{"compound": "calcium hafnium tin oxide Ca2HfSnO6", "space_group": "R3, no. 146", "method": "HSE", "computed least direct gap [eV]": 5.41}
{"compound": "N3H12Pb3BiTe4F4", "space_group": "R3m, no. 160", "method": "HSE", "computed least direct gap [eV]": 1.49}
{"compound": "ordered Ge1.5Si0.5Te3", "space_group": "P1, no. 1", "method": "HSE", "computed least direct gap [eV]": 1.80}
{"compound": "Ag2GeO3", "space_group": "P212121, no. 19", "method": "HSE", "computed least direct gap [eV]": 1.33}
{"compound": "SrGe2O5", "space_group": "Cmce, no. 64", "method": "HSE", "computed least direct gap [eV]": 4.12}
{"compound": "yttrium indium oxide YInO3", "space_group": "R-3, no. 148", "method": "HSE06+D3", "computed least direct gap [eV]": 5.12, "density [g/cm³]": 6.30, "energy above competing phases [meV/atom]": 48}
{"compound": "Na-In-Ga-Sn compound Na2InGaSn4", "space_group": "P21, no. 4", "method": "HSE", "computed least direct gap [eV]": 0.62}
{"compound": "SnRaSeS2", "space_group": "Pnma, no. 62", "method": "HSE06+D3", "computed least direct gap [eV]": 1.07, "computed band gap with spin-orbit coupling [eV]": 1.00, "energy above competing phases [meV/atom]": 97}